First-principles data

Calculations on the (111) surface of Ti4Zn2O in C2/m with DFT-r2SCAN yield a surface energy of 1.86 J/m².
With DFT-r2SCAN, we obtain for Ir6La4O19 in I23, cubic a largest atomic moment of 0.63 μB, a magnetisation of 0.06 T and a lead of parallel spins over the best other order of -8 meV per magnetic atom.